Calculations on interstitial B in wurtzite BeO (charge +3, no free-carrier scattering, averaged over directions) with HSE06 (partly with r2SCAN force constants) + T-matrix and Boltzmann transport (remark: the same calculation in r2SCAN missed its lab check on dopants that give free carriers; the defect's scattering is probably a little low) yield a defect concentration for a 10% reduction in lattice thermal conductivity at 300 K of 5e+18 cm⁻³ and a defect concentration for a 50% reduction in lattice thermal conductivity at 300 K of 6.1e+19 cm⁻³. With r2SCAN + T-matrix and Boltzmann transport, we obtain for vanadium substituting for Zn in rhombohedral GaInO4Zn [R3m] (ordered model, charge +1, 2 unpaired electrons, no free-carrier scattering, averaged over directions) (remark: this method missed its lab check on dopants that give free carriers; the defect's scattering is probably a little low; leaves out scattering by the defect's spin or reorientation; the real, disordered material conducts heat much less well) a defect concentration for a 10% reduction in lattice thermal conductivity at 300 K of 2.3e+20 cm⁻³. With PBEsol (partly with r2SCAN force constants) + T-matrix and Boltzmann transport, we obtain for H substituting for O in m-O2Zr (threefold O site, charge -1, no free-carrier scattering, averaged over directions) (remark: the same calculation in r2SCAN missed its lab check on dopants that give free carriers; the defect's scattering is probably a little low; the change in the bonds probably reaches beyond the atoms calculated; the host's anharmonic force constants fit less well than usual; rough, as an atom is too loosely held to be harmonic; sensitive to a small gap between the defect's levels) a defect concentration for a 10% reduction in lattice thermal conductivity at 300 K of 5.7e+19 cm⁻³. With r2SCAN + T-matrix and Boltzmann transport, we obtain for Co substituting for In in zinc-blende AsIn (charge -1, 3 unpaired electrons, no free-carrier scattering) (remark: this method missed its lab check on dopants that give free carriers; the defect's scattering is probably a little low; leaves out scattering by the defect's spin or reorientation; the host's gap nearly or wholly closes in this functional) a defect concentration for a 10% reduction in lattice thermal conductivity at 300 K of 3.3e+19 cm⁻³ and a defect concentration for a 50% reduction in lattice thermal conductivity at 300 K of 5.2e+20 cm⁻³. With r2SCAN + T-matrix and Boltzmann transport, we obtain for B on P's site in zinc-blende AlP [F-43m] (neutral, 2 unpaired electrons) (remark: this method missed its lab check; leaves out scattering by the defect's spin or reorientation; rough, as its electronic state depends on the k-points) a defect concentration for a 10% reduction in lattice thermal conductivity at 300 K of 5.3e+18 cm⁻³ and a defect concentration for a 50% reduction in lattice thermal conductivity at 300 K of 7.3e+19 cm⁻³. Calculations on interstitial Fe in alpha-Al2O3 (neutral, 2 unpaired electrons, averaged over directions) with PBEsol (partly with r2SCAN force constants) + T-matrix and Boltzmann transport (remark: the same calculation in r2SCAN missed its lab check; leaves out scattering by the defect's spin or reorientation; may not be converged in the phonon mesh) yield a defect concentration for a 10% reduction in lattice thermal conductivity at 300 K of 1.6e+19 cm⁻³ and a defect concentration for a 50% reduction in lattice thermal conductivity at 300 K of 2.5e+20 cm⁻³. With HSE06 (partly with r2SCAN force constants) + T-matrix and Boltzmann transport, we obtain for interstitial Na in wurtzite GaN [P63mc] (charge +1, no free-carrier scattering, averaged over directions) (remark: the same calculation in r2SCAN missed its lab check on dopants that give free carriers; the defect's scattering is probably a little low) a defect concentration for a 10% reduction in lattice thermal conductivity at 300 K of 9.4e+18 cm⁻³ and a defect concentration for a 50% reduction in lattice thermal conductivity at 300 K of 2.2e+20 cm⁻³. With HSE06 (partly with r2SCAN force constants) + T-matrix and Boltzmann transport, we obtain for Hf substituting for In in w-InN (charge +1, no free-carrier scattering, averaged over directions) (remark: the same calculation in r2SCAN missed its lab check on dopants that give free carriers; the defect's scattering is probably a little low) a defect concentration for a 10% reduction in lattice thermal conductivity at 300 K of 3.6e+19 cm⁻³ and a defect concentration for a 50% reduction in lattice thermal conductivity at 300 K of 4.6e+20 cm⁻³. With PBEsol (partly with r2SCAN force constants) + T-matrix and Boltzmann transport, we obtain for interstitial N in bixbyite In2O3 [Ia-3] (charge +3, no free-carrier scattering) (remark: the same calculation in r2SCAN missed its lab check on dopants that give free carriers; the defect's scattering is probably a little low; rough, as an atom is too loosely held to be harmonic) a defect concentration for a 10% reduction in lattice thermal conductivity at 300 K of 1.9e+19 cm⁻³ and a defect concentration for a 50% reduction in lattice thermal conductivity at 300 K of 3.3e+20 cm⁻³. With PBEsol (partly with r2SCAN force constants) + T-matrix and Boltzmann transport, we obtain for interstitial Cu in diamond (C) (charge -2, 1 unpaired electron, no free-carrier scattering) (remark: the same calculation in r2SCAN missed its lab check on dopants that give free carriers; leaves out scattering by the defect's spin or reorientation; from a small supercell, whose images affect the defect strongly) a defect concentration for a 10% reduction in lattice thermal conductivity at 300 K of 6.2e+17 cm⁻³ and a defect concentration for a 50% reduction in lattice thermal conductivity at 300 K of 9.8e+18 cm⁻³.